First-principles data

compound; space group; system; method; electron effective mass [m0]
SnGeO2; Cm; -; rev-vdW-DF2; 0.43
defect chalcopyrite Al2CdS4; -; under biaxial strain of +2.4% in the (110) plane, other dimensions fixed; PBEsol; 0.25
H2PbCr2As2O10; #12; -; PBE; 0.87
TlCsCl3; #225; -; PBE; 0.33